ωB97M-V//ωB97X-D3(BJ) predicts that gaseous Ti(NMe2)2 (name: bis(dimethylamido)titanium) has a Ti 4s weight in the excess-electron MO of the relaxed anion of 54 %, a Ti 3d weight in the excess-electron MO of the relaxed anion of 21 %, a portion of the geometry-optimised anion's extra-electron orbital falling outside the shells occupied in the free atoms of 21 % and an rms radius of the added electron's orbital at the anion equilibrium geometry of 2.8 Å.

ωB97M-V//ωB97X-D3(BJ) predicts that gaseous Ti(NEt2)2 (name: bis(diethylamido)titanium) has a Ti 4s weight in the excess-electron MO of the relaxed anion of 48 %, a Ti 3d weight in the excess-electron MO of the relaxed anion of 27 %, a portion of the geometry-optimised anion's extra-electron orbital falling outside the shells occupied in the free atoms of 18 % and an rms radius of the added electron's orbital at the anion equilibrium geometry of 2.8 Å.

ωB97M-V//ωB97X-D3(BJ) predicts that gaseous TiBr (name: titanium monobromide) has a Ti 4s weight in the excess-electron MO of the relaxed anion of 80 %, a Ti 3d weight in the excess-electron MO of the relaxed anion of 4 %, a portion of the geometry-optimised anion's extra-electron orbital falling outside the shells occupied in the free atoms of 12 % and an rms radius of the added electron's orbital at the anion equilibrium geometry of 2.5 Å.

ωB97M-V//ωB97X-D3(BJ) gives gaseous TiMeF (name: fluoro(methyl)titanium) a Ti 4s weight in the excess-electron MO of the relaxed anion of 57 %, a Ti 3d weight in the excess-electron MO of the relaxed anion of 23 %, a portion of the geometry-optimised anion's extra-electron orbital falling outside the shells occupied in the free atoms of 17 % and an rms radius of the added electron's orbital at the anion equilibrium geometry of 2.5 Å.

ωB97M-V//ωB97X-D3(BJ) predicts that gaseous TiHF (name: fluorohydridotitanium) (remark: a ground state's spin is unsure; spin-contaminated) has a Ti 4s weight in the excess-electron MO of the relaxed anion of 52 %, a Ti 3d weight in the excess-electron MO of the relaxed anion of 20 %, a portion of the geometry-optimised anion's extra-electron orbital falling outside the shells occupied in the free atoms of 25 % and an rms radius of the added electron's orbital at the anion equilibrium geometry of 2.5 Å.

ωB97M-V//ωB97X-D3(BJ) predicts that gaseous TiS (name: titanium monosulfide) (remark: spin-contaminated) has a Ti 4s weight in the excess-electron MO of the relaxed anion of 74 %, a Ti 3d weight in the excess-electron MO of the relaxed anion of 6 %, a portion of the geometry-optimised anion's extra-electron orbital falling outside the shells occupied in the free atoms of 15 % and an rms radius of the added electron's orbital at the anion equilibrium geometry of 2.4 Å.

ωB97M-V//ωB97X-D3(BJ) gives gaseous TiCl (name: titanium monochloride) a Ti 4s weight in the excess-electron MO of the relaxed anion of 80 %, a Ti 3d weight in the excess-electron MO of the relaxed anion of 4 %, a portion of the geometry-optimised anion's extra-electron orbital falling outside the shells occupied in the free atoms of 13 % and an rms radius of the added electron's orbital at the anion equilibrium geometry of 2.5 Å.